Calculated properties

PET-MAD-S 1.6+D3(BJ) (machine-learned potential) gives beta-gallium monoselenide (No. 194) (+1.6% isotropic strain within the (0001) plane) a total energy per atom referenced to zero strain of 4.531 meV atom⁻¹ and an average in-plane stress (σxx + σyy)/2 (tensile > 0) of 1.796 GPa. GFN1-xTB (tight binding) gives Al8 As5 P3 (No. 6) (-2.4% uniaxial deformation along [001]) a total energy per atom referenced to zero strain of 4.037 meV atom⁻¹ and a uniaxial normal stress (compression negative) of -2.496 GPa. MACE-MPA-0 (machine-learned potential) gives Bi2 Ni2 Sr1 Ti1 (No. 160) (-1.6% isotropic strain within the (0001) plane) a total energy per atom referenced to zero strain of 4.505 meV atom⁻¹ and an average in-plane stress (σxx + σyy)/2 (tensile > 0) of -1.950 GPa. DFT-PBE predicts that Ca4PBiO (I4mm) (-0.5% biaxial strain in the (100) plane) has a total energy per atom referenced to zero strain of 0.401 meV atom⁻¹ and an average in-plane stress (σxx + σyy)/2 (tensile > 0) of -0.526 GPa. SevenNet-0 (machine-learned potential) predicts that Al1 Ga3 N4 (No. 8) (-1.5% uniaxial deformation along [001]) has a total energy per atom referenced to zero strain of 2.019 meV atom⁻¹ and a uniaxial normal stress (compression negative) of -3.761 GPa. rev-vdW-DF2 predicts that 3R-molybdenum(IV) selenide (+1% isotropic strain within the (0001) plane) has a total energy per atom referenced to zero strain of 2.484 meV atom⁻¹ and an average in-plane stress (σxx + σyy)/2 (tensile > 0) of 2.026 GPa. PET-MAD-S 1.6 (machine-learned potential) gives Ga1 In4 P3 Sb2 (No. 160) (+0.75% isotropic strain within the (0001) plane) a total energy per atom referenced to zero strain of 0.924 meV atom⁻¹ and an average in-plane stress (σxx + σyy)/2 (tensile > 0) of 0.726 GPa. Stillinger-Weber (force field) gives Cd2 S3 Zn1 (No. 119) (+1% uniaxial deformation along [100]) a total energy per atom referenced to zero strain of 0.774 meV atom⁻¹ and a uniaxial normal stress (compression negative) of 1.074 GPa. WC predicts that Ag1 Ba1 Ge1 Li1 Se4 (No. 82) (+3% uniaxial deformation along [001]) has a total energy per atom referenced to zero strain of 2.019 meV atom⁻¹ and a uniaxial normal stress (compression negative) of 0.797 GPa. EAM (force field) predicts that D022 tantalum trialuminide (-2% uniaxial deformation along [001]) has a total energy per atom referenced to zero strain of 0.880 meV atom⁻¹ and a uniaxial normal stress (compression negative) of -0.775 GPa. MACE-MPA-0 (machine-learned potential) gives Zr2MnCoSe2 (R3m) (-3% biaxial strain in the (0001) plane) a total energy per atom referenced to zero strain of 15.13 meV atom⁻¹ and an average in-plane stress (σxx + σyy)/2 (tensile > 0) of -4.433 GPa. SevenNet-l3i5 (machine-learned potential) predicts that Cd3 Mg1 Te5 Zn1 (No. 8) (-2% isotropic strain within the (001) plane) has a total energy per atom referenced to zero strain of 4.062 meV atom⁻¹ and an average in-plane stress (σxx + σyy)/2 (tensile > 0) of -0.951 GPa. PET-OMat-S (machine-learned potential) predicts that zinc telluride (-0.5% isotropic strain within the (001) plane) has a total energy per atom referenced to zero strain of 0.247 meV atom⁻¹ and an average in-plane stress (σxx + σyy)/2 (tensile > 0) of -0.262 GPa. PET-OMAD-S (machine-learned potential) gives O6 Sr2 Ti1 Zr1 (No. 124) (+3% isotropic strain within the (001) plane) a total energy per atom referenced to zero strain of 20.02 meV atom⁻¹ and an average in-plane stress (σxx + σyy)/2 (tensile > 0) of 8.059 GPa. PET-MAD-S 1.6 (machine-learned potential) predicts that zirconium titanate (No. 31) (+2% biaxial strain in (001), no Poisson relaxation) has a total energy per atom referenced to zero strain of 11.83 meV atom⁻¹ and an average in-plane stress (σxx + σyy)/2 (tensile > 0) of 4.812 GPa. MEAM (force field) gives Fe1 Pt3 (No. 123) (+0.8% uniaxial deformation along [100]) a total energy per atom referenced to zero strain of 0.389 meV atom⁻¹ and a uniaxial normal stress (compression negative) of 1.110 GPa.